Simulation summary

a-In-Ga-O (cation ratio In:Ga = 2:1), In atom (bonded to 5 O and 1 H; to 6 O without the defect; 2.17 Å from the defect) at an O vacancy holding one H (charge +1; as H on metal; the missing O was bonded to 4 In; nearest metals In at 2.2 Å, In at 2.2 Å, In at 2.4 Å, In at 2.6 Å and In at 3.6 Å); HSE06 on r2SCAN geometries (remark: such values missed their lab check, which had only other elements; a learned potential made the glass); ¹¹⁵In C_Q 275 MHz
In-Ga-Zn oxide (amorphous, 3:2:1 metal atomic ratio), In atom (bonded to 6 O; 3.11 Å from the defect) at an O vacancy (charge +2; the missing O was bonded to 2 In and 1 Ga; nearest metals Ga at 2.3 Å, In at 2.5 Å, In at 2.6 Å, Zn at 2.9 Å and In at 3.1 Å); LAK on r2SCAN geometries (remark: such values missed their lab check, which had only other elements; a learned potential made the glass); ¹¹⁵In C_Q -357 MHz
a-In-Ga-O (cation ratio In:Ga = 1:5), In atom (bonded to 6 O; to 5 O without the defect; 3.48 Å from the defect) at an O vacancy (charge +2; the missing O was bonded to 3 Ga; nearest metals Ga at 1.8 Å, Ga at 2.3 Å, Ga at 2.4 Å, Ga at 2.5 Å and In at 3.5 Å); LAK on r2SCAN geometries (remark: such values missed their lab check, which had only other elements; a learned potential made the glass); ¹¹⁵In C_Q 183 MHz
amorphous In-Zn oxide (In:Zn = 5:1), In atom (bonded to 5 O and 1 H; to 6 O without the defect; 1.99 Å from the defect) at interstitial H (charge -1; as H on metal; nearest metals In at 1.9 Å, In at 2.0 Å, In at 2.9 Å, In at 3.1 Å and In at 3.3 Å); DFT-r2SCAN (remark: such values missed their lab check, which had only other elements; a learned potential made the glass; usually not the lowest form at this charge; includes a lasting rearrangement of the glass); ¹¹⁵In C_Q -161 MHz; ηQ 0.78
In-Ga-Zn oxide (amorphous, 1:1:4 metal atomic ratio), In atom (bonded to 4 O; 3.63 Å from the defect) at an O vacancy (charge +2; the missing O was bonded to 1 In, 1 Ga and 2 Zn; nearest metals Zn at 2.6 Å, In at 2.6 Å, Ga at 2.7 Å, Zn at 2.8 Å and Ga at 3.2 Å); DFT-r2SCAN (remark: such values missed their lab check, which had only other elements; a learned potential made the glass); ¹¹⁵In C_Q 234 MHz; ηQ 0.37
In-Ga-Zn oxide (amorphous, 2:3:1 metal atomic ratio), In atom (bonded to 5 O and 1 H; to 6 O without the defect; 2.44 Å from the defect) at interstitial H (charge -1; as H on metal; nearest metals Zn at 1.7 Å, Zn at 2.0 Å, In at 2.4 Å, In at 2.8 Å and Ga at 3.6 Å); LAK on r2SCAN geometries (remark: such values missed their lab check, which had only other elements; a learned potential made the glass; usually not the lowest form at this charge; includes a lasting rearrangement of the glass); ¹¹⁵In C_Q 191 MHz
amorphous form of In₂O₃, In atom (bonded to 6 O at 2.07 to 2.52 Å), quenched, defect-free, sample ID 7; r2SCAN with semicore states (remark: such values missed their lab check, which had only other elements; a learned potential made the glass; the sign means little, as η is near 1); ¹¹⁵In C_Q 294 MHz
amorphous In-Zn oxide (In:Zn = 1:5), In atom (bonded to 6 O; 3.87 Å from the defect) at interstitial H (charge -1; as H on metal; nearest metals Zn at 1.6 Å, Zn at 1.8 Å, Zn at 2.2 Å, Zn at 3.3 Å and Zn at 3.3 Å); HSE06 on r2SCAN geometries (remark: such values missed their lab check, which had only other elements; a learned potential made the glass; usually not the lowest form at this charge; includes a lasting rearrangement of the glass); ¹¹⁵In C_Q 113 MHz
amorphous In-Zn oxide (In:Zn = 2:1), In atom (bonded to 5 O; 3.52 Å from the defect) at an O vacancy (charge 0; the missing O was bonded to 3 In; nearest metals In at 1.3 Å, In at 1.7 Å, In at 3.4 Å, Zn at 3.5 Å and In at 3.5 Å); DFT-r2SCAN (remark: such values missed their lab check, which had only other elements; a learned potential made the glass; the structure isn't a minimum in HSE06; it may ionize in a larger cell; includes a lasting rearrangement of the glass; the sign means little, as η is near 1); ¹¹⁵In C_Q 128 MHz; ηQ 0.98
a-In-Ga-O (cation ratio In:Ga = 3:1), In atom (with a share of the trapped electrons; neighbours O at 2.05, 2.22, 2.23, 2.39 and 2.42 Å; nearest metal In at 2.95 Å; 4.48 Å from the defect) at interstitial H (charge -1; as a hydroxyl; nearest metals Ga at 2.3 Å, In at 2.7 Å, In at 2.8 Å, In at 2.9 Å and In at 3.1 Å); LAK on r2SCAN geometries (remark: such values missed their lab check, which had only other elements; a learned potential made the glass; metals trap two of the electrons, and in HSE06 such forms are almost never as stable as charge +1; includes a lasting rearrangement of the glass; the sign means little, as η is near 1); ¹¹⁵In C_Q 294 MHz; ηQ 0.97
In-Ga-Zn oxide (amorphous, 4:1:1 metal atomic ratio), In atom (bonded to 6 O; 3.26 Å from the defect) at interstitial H (charge -1; as a hydroxyl; nearest metals Zn at 2.4 Å, In at 2.6 Å, In at 2.7 Å, In at 3.0 Å and In at 3.3 Å); HSE06 on r2SCAN geometries (remark: such values missed their lab check, which had only other elements; a learned potential made the glass; metals trap two of the electrons, and in HSE06 such forms are almost never as stable as charge +1; includes a lasting rearrangement of the glass); ¹¹⁵In C_Q -242 MHz
In-Ga-Zn oxide (amorphous, 10:1:1 metal atomic ratio), In atom (bonded to 5 O; 3.43 Å from the defect) at an O vacancy holding two H (charge 0; as two H on metals; the missing O was bonded to 2 Ga and 1 Zn; nearest metals Ga at 1.6 Å, Ga at 2.1 Å, Zn at 2.1 Å, Ga at 3.2 Å and In at 3.5 Å); DFT-r2SCAN (remark: such values missed their lab check, which had only other elements; a learned potential made the glass; includes a lasting rearrangement of the glass); ¹¹⁵In C_Q 315 MHz; ηQ 0.23
a-In-Zn-O (cation ratio In:Zn = 1:2), In atom (bonded to 5 O; 3.77 Å from the defect) at an O vacancy holding one H (charge -1; as H on metal; the missing O was bonded to 4 Zn; nearest metals Zn at 1.8 Å, Zn at 1.8 Å, Zn at 2.0 Å, Zn at 2.1 Å and Zn at 2.9 Å); DFT-r2SCAN (remark: such values missed their lab check, which had only other elements; a learned potential made the glass; it may ionize in a larger cell; metals trap two of the electrons, and in HSE06 such forms are almost never as stable as charge +1); ¹¹⁵In C_Q 193 MHz; ηQ 0.59
amorphous In-Ga-Zn oxide (In:Ga:Zn = 1:4:1), In atom (bonded to 5 O; 3.21 Å from the defect) at an O vacancy holding two H (charge +2; as one H on metal and a hydroxyl; the missing O was bonded to 3 Ga; nearest metals Ga at 1.5 Å, Zn at 2.9 Å, Ga at 3.0 Å, Ga at 3.0 Å and Ga at 3.0 Å); HSE06 on r2SCAN geometries (remark: such values missed their lab check, which had only other elements; a learned potential made the glass; includes a lasting rearrangement of the glass; the sign means little, as η is near 1); ¹¹⁵In C_Q 256 MHz
amorphous In-Ga oxide (In:Ga = 1:2), In atom (bonded to 6 O; 2.90 Å from the defect) at an O vacancy holding two H (charge +2; as one H on metal and a hydroxyl; the missing O was bonded to 3 Ga; nearest metals Ga at 1.8 Å, Ga at 2.3 Å, Ga at 2.7 Å, Ga at 3.0 Å and Ga at 3.0 Å); HSE06 on r2SCAN geometries (remark: such values missed their lab check, which had only other elements; a learned potential made the glass); ¹¹⁵In C_Q -242 MHz
In-Ga-Zn oxide (amorphous, 1:2:1 metal atomic ratio), In atom (bonded to 6 O at 2.16 to 2.50 Å), quenched, defect-free, sample ID 7; LAK on r2SCAN geometries (remark: such values missed their lab check, which had only other elements; a learned potential made the glass); ¹¹⁵In C_Q 122 MHz
In-Ga-Zn oxide (amorphous, 2:1:1 metal atomic ratio), In atom (neighbours O at 2.14, 2.16, 2.16, 2.18 and 2.20 Å; H at 1.92 Å; nearest metal Zn at 2.86 Å; 1.92 Å from the defect) at an O vacancy holding one H (charge +1; as H on metal; the missing O was bonded to 3 In and 1 Zn; nearest metals In at 2.0 Å, Zn at 2.0 Å, In at 2.3 Å, In at 2.4 Å and Ga at 3.2 Å); LAK on r2SCAN geometries (remark: such values missed their lab check, which had only other elements; a learned potential made the glass; the sign means little, as η is near 1); ¹¹⁵In C_Q 110 MHz; ηQ 0.98
a-In-Zn-O (cation ratio In:Zn = 1:1), In atom (bonded to 6 O; 3.97 Å from the defect) at an O vacancy (charge 0; the missing O was bonded to 1 In and 3 Zn; nearest metals In at 1.5 Å, Zn at 1.9 Å, Zn at 2.2 Å, Zn at 2.9 Å and Zn at 3.3 Å); DFT-r2SCAN (remark: such values missed their lab check, which had only other elements; a learned potential made the glass); ¹¹⁵In C_Q -27 MHz; ηQ 0.41
In-Ga-Zn oxide (amorphous, 2:1:2 metal atomic ratio), In atom (bonded to 5 O; to 6 O without the defect; 2.72 Å from the defect) at an O vacancy (charge 0; the missing O was bonded to 2 In, 1 Ga and 1 Zn; nearest metals Zn at 1.5 Å, Ga at 1.6 Å, In at 2.7 Å, In at 2.7 Å and Zn at 3.2 Å); DFT-r2SCAN (remark: such values missed their lab check, which had only other elements; a learned potential made the glass); ¹¹⁵In C_Q -238 MHz; ηQ 0.83
In-Ga-Zn oxide (amorphous, 5:1:6 metal atomic ratio), In atom (bonded to 5 O at 2.12 to 2.34 Å), quenched, defect-free, sample ID 6; r2SCAN with semicore states (remark: such values missed their lab check, which had only other elements; a learned potential made the glass); ¹¹⁵In C_Q 261 MHz
amorphous In-Ga-Zn oxide (In:Ga:Zn = 3:1:2), In atom (bonded to 6 O; 3.93 Å from the defect) (the higher in coupling of 2 such) at an O vacancy with one H 2.8 Å away (charge -1; as H on metal; the missing O was bonded to 2 In, 1 Ga and 1 Zn; the metals nearest to the vacant site are In at 1.5 Å, In at 2.1 Å, Zn at 2.2 Å, Ga at 2.2 Å and Ga at 3.4 Å); LAK on r2SCAN geometries (remark: such values missed their lab check, which had only other elements; a learned potential made the glass; metals trap two of the electrons, and in HSE06 such forms are almost never as stable as charge +1); ¹¹⁵In C_Q 385 MHz
In-Ga-Zn oxide (amorphous, 2:1:3 metal atomic ratio), In atom (bonded to 5 O; 3.59 Å from the defect) at an O vacancy with one H 2.6 Å away (charge -1; as H on metal; the missing O was bonded to 3 In and 1 Zn; the metals nearest to the vacant site are In at 1.8 Å, Zn at 2.3 Å, In at 2.3 Å, In at 2.6 Å and Zn at 2.8 Å); LAK on r2SCAN geometries (remark: such values missed their lab check, which had only other elements; a learned potential made the glass; it may ionize in a larger cell; metals trap two of the electrons, and in HSE06 such forms are almost never as stable as charge +1); ¹¹⁵In C_Q 220 MHz
amorphous In-Ga-Zn oxide (In:Ga:Zn = 3:1:1), In atom (with a share of the trapped electrons; neighbours O at 2.12, 2.13, 2.27 and 2.38 Å; nearest metal Ga at 2.76 Å; 1.62 Å from the defect) at an O vacancy (charge 0; the missing O was bonded to 2 In and 1 Ga; nearest metals In at 1.6 Å, Ga at 1.7 Å, In at 2.2 Å, In at 3.1 Å and Zn at 3.5 Å); LAK on r2SCAN geometries (remark: such values missed their lab check, which had only other elements; a learned potential made the glass; the sign means little, as η is near 1); ¹¹⁵In C_Q -310 MHz; ηQ 0.99